When Hf4PdC3 (R-3m) is calculated with r2SCAN, the electronic density of states at the Fermi level N(EF) is 0.37 per eV per atom.
We ran r2SCAN on BaCaSi (Pnma) and found that its magnitude of CQ(Ca) is 0.319 MHz, its highest zero-field quadrupole resonance frequency of the Ca nuclei is 0.068 MHz, its EFG tensor eigenvalue Vzz for Si is 0.53 ×10²¹ V/m² and its Si-site field-gradient asymmetry parameter is 0.07.
When BaTi(AsO4)2 (C2/m) is calculated with r2SCAN, the K0 is 58 GPa.
We ran r²SCAN+rVV10 on Rb6Sn2S7 (P212121) and found that its pressure coefficient of the band gap dE_g/dP is 63.4 meV/GPa, its calculated V(dE_g/dV) is -1.24 eV, its calculated volume deformation potential of the minimum direct band gap is -1.24 eV and its K is 19.6 GPa.